Computed values

* gas-phase Co(CH2CHCH2)(CO)3···AlCl3 adduct formed prior to ligand exchange to CoCl(CO)3 and Al(CH2CHCH2)Cl2, S = 0: r2SCAN-D4//ωB97X-D3(BJ) (remark: not checked against measurements) enthalpy at 298 K with respect to the infinitely separated reactants -57.9 kJ/mol
* reactant complex of the gas-phase oxidative addition Ir(MeCp) + CH3CH2I → Ir(C2H5)(MeCp)I, triplet spin state: PBE0-D3(BJ)//ωB97X-D3(BJ) (remark: not checked against measurements; strong spin-orbit coupling is left out) enthalpy at 298 K with respect to the infinitely separated reactants -150.4 kJ/mol
* product adduct in the gas-phase ligand-exchange reaction of MoOCl3 with AlH(CH3)2 to give MoH(O)Cl2 and Al(CH3)2Cl, spin-1/2 state: ωB97M-V//ωB97X-D3(BJ) (remark: not checked against measurements) enthalpy at 298 K with respect to the infinitely separated reactants -200.9 kJ/mol
* product complex of the gas-phase protolysis Ir(EtCp)(chd) + N2H4 → Ir(NH2NH)(chd) + EtCpH, singlet; EtCpH: 1-ethylcyclopentadiene, chd: 1,3-cyclohexadiene: ωB97M-V//ωB97X-D3(BJ) (remark: not checked against measurements) enthalpy at 298 K with respect to the infinitely separated reactants 89.9 kJ/mol